Calculated properties

Zr2NiP2 (P63/mmc), (10-10) surface, 13.0 Å film / r2SCAN+SOC (remark: doubtful: it includes the strain energy of another functional's geometry) / surface energy: 2.20 J/m2
Sc6ZnTe2 (No. 189), Hf replacing Sc (Hf_Sc) (12-fold site), sublattice concentration 1/18 / DFT (r2SCAN) / substitution energy: 0.34 eV